Simulation summary

When rhombohedral LaRhH6 (space group R-3m) is calculated with GGA-PBEsol, the bulk modulus is 72 GPa.